{"formula": "GaAlN2", "sg": "P2/m", "xc": "DFT-PBEsol", "calculated lowest direct band-gap energy E_dir [eV]": 0.201}
{"formula": "AuPSn2O6", "sg": "Pmm2", "xc": "DFT-PBEsol", "ΔH_f [eV/atom]": -1.06}
{"formula": "cubic Sc3BSn", "sg": "Pm-3m", "xc": "DFT-PBE", "remark": "without LO-TO splitting", "highest optical phonon frequency at Γ [1/cm]": 477}
{"formula": "α-quartz BeF2", "sg": "P3121", "case": "+1.5% shear strain between [11-20] and [0001]", "xc": "DFT-PBE", "remark": "doubtful", "hole eff. mass (directional harmonic avg.) [m0]": 6.771}
{"formula": "rhombohedral InGaNAs", "sg": "R3m", "xc": "DFT (LDA)", "lattice constant a [Å]": 3.593, "unit-cell parameter c [Å]": 19.56, "calculated density [g/cm^3]": 6.232, "mean nearest-neighbour distance [Å]": 2.218, "minimum distance from As to its nearest neighbors [Å]": 2.474, "longest As–neighbour distance in the first coordination sphere [Å]": 2.525}
{"formula": "orthorhombic WMo3Te8 (tungsten molybdenum telluride)", "sg": "Pmm2", "case": "biaxially strained by -0.8% in the (010) plane", "xc": "rev-vdW-DF2", "total energy per atom referenced to zero strain [meV atom⁻¹]": 1.643, "average in-plane stress (σ_xx + σ_yy)/2 (tensile > 0) [GPa]": -1.247}
{"formula": "monoclinic MgHg3S4 (magnesium mercury sulfide)", "sg": "Pm", "xc": "PET-OMat-S (machine-learned potential)", "lowest zone-center optical phonon frequency (negative if imaginary) [1/cm]": 25.81}
{"formula": "ZrTi2SnS8 (zirconium titanium tin sulfide)", "case": "two-dimensional crystal, biaxial strain ε_∥ = +4%", "xc": "GFN1-xTB (tight binding)", "total energy per atom referenced to zero strain [meV atom⁻¹]": 21.76, "average in-plane stress (tensile positive) [N/m]": 2.269}
{"formula": "orthorhombic K2Sr8Si3S5", "sg": "Fmm2", "xc": "DFT-r2SCAN", "atomic volume [A^3/atom]": 30.2}
{"formula": "orthorhombic CuZnSn4O10 (copper zinc tin oxide)", "sg": "Amm2", "xc": "DFT-PBEsol", "ΔH_f [eV/atom]": -1.49}
{"formula": "trigonal AlBN2", "sg": "P3m1", "case": "under 4 GPa pressure", "xc": "GW (G0W0 from PBE)", "calculated lowest direct band-gap energy E_dir [eV]": 6.623}
{"formula": "tetragonal CaPdCoAs2 (calcium palladium cobalt arsenide)", "sg": "P-4m2", "xc": "PET-OMat-S (machine-learned potential)", "atomic volume [A^3/atom]": 18.2}